Q: What does optB86b-vdW give for ScMn6Sn4Ge2 (space group P6/mmm)?
A: The density of states within about 0.4 eV of the Fermi level is 0.595 states/eV per atom, the spin polarisation near the Fermi level is -8.75 % and the largest spin moment on one atom is 2.153 μB.